| Crystal | Symmetry | Case | Functional | Remark | Result | observed |
|---|---|---|---|---|---|---|
| zinc blende Si₀.₅Sn₀.₅ | - | (110) slab, H-passivated thin film, t = 6.4 Å | HSE06@PBE | - | electron affinity 3.0 eV | - |
| Sc2SeTe2 | - | sheet | DFT (PBE) | - | ionization potential 5.3 eV | - |
| ZrB2 | - | (11-20) film, about 9 Å thick, with Hf for the outermost Zr | DFT (PBE) | - | density of states within about 0.2 eV of the Fermi level 0.458 states/eV per atom | - |
| iron chloride (FeCl₂) | R3̄m | - | rev-vdW-DF2 | - | density of states within about 0.2 eV of the Fermi level 0.806 states/eV per atom; mean Fermi velocity 1.494 10⁵ m/s; spin polarisation near the Fermi level -100 %; largest spin moment on one atom 3.498 μB | ordered moment 4.5 μB (CdCl2 type, for Fe, extrapolated to 0 K) |
| niobium vanadium oxide (NbVO₅) | P2/m | - | DFT (r2SCAN) | - | density 3.500 g/cm³; lattice constant a 5.106 Å; lattice constant b 3.399 Å; lattice constant c 12.24 Å; β of the conventional cell 91.66 °; mean distance from Nb to its 5 nearest neighbours 1.931 Å | - |
| α-Ga₂O₃ | R3̄c | Gd on the Ga site (GdGa), 1 out of 16 | hybrid DFT (HSE06) | - | calculated widest gap near the Fermi level 4.361 eV; calculated gap between filled and empty levels 4.361 eV; net spin moment of the cell 7 μB; largest spin moment on one atom 6.837 μB | undoped Ga2O3 (α, corundum, R-3c): band gap 5.1 eV |
| GaAs | P3m1 | Al substituting for Ga, 1 in 18 | DFT (PBEsol) | - | lattice constant a 4.012 Å; lattice constant c 6.602 Å; mean distance from the doped site to its 4 nearest neighbours 2.458 Å; change in volume per atom 0.024 % | - |
| Al₅InAs₅P | Cm | - | DFT (PBE) | doubtful: it includes the strain energy of another functional's geometry | energy of mixing from Al5InP6 and Al5InAs6 in the Cm structure 0.521 meV/atom | - |
| Pd4Se | P-421c | (001) surface, 8.5 Å film | DFT (PBEsol) | - | work function 4.8 eV | - |
| HfSnSe₂S₂ | Cm | - | vdW-DF-cx | doubtful: it includes the strain energy of another functional's geometry | energy of formation -1.0 eV per atom | - |
| zinc blende Si₀.₅Ge₀.₅ | - | (110) slab, H-passivated thin film, t = 15.7 Å | optB88-vdW | - | calculated band gap 1.1 eV | Si0.5Ge0.5 (alloy, amorphous): optical gap 1.43 eV (film, hydrogenated a-Si,Ge:H, about 50 at.% Ge, magnetron sputtered, Tauc plot) |
| L10 PtPd | - | neutral Pd vacancy (VPd), biaxially strained by -0.5% in the (001) plane, supercell of 32 atoms, palladium-rich | DFT (PBEsol) | - | defect formation energy 1.2 eV | - |